Simulation summary

compound; space group; theory; result
tetragonal cesium azide (101) surface; -; r²SCAN+rVV10; surface formation energy 0.3 J/m^2
Li2SeO4; Fddd; DFT-HSE06; theoretical smallest direct band-gap energy Eg,dir 6.05 eV